monoclinic ordered Ta<sub>0.5</sub>Nb<sub>1.5</sub>Se (C2/m) was studied in r2SCAN+rVV10, where its mean atomic volume equals 18.5 Å³/atom.
cubic Os<sub>6</sub>Ca<sub>4</sub>O<sub>19</sub> (I23) was studied in r²SCAN, where its mean atomic volume equals 12.8 Å³/atom.
Within r²SCAN, monoclinic GaBi<sub>7</sub>Sb<sub>8</sub>O<sub>32</sub> (C2) is found to have a mean atomic volume of 13.2 Å³/atom.
hexagonal Rh<sub>6</sub>CaGe<sub>4</sub> (P-6m2) was studied in r²SCAN, where its mean atomic volume equals 15.4 Å³/atom.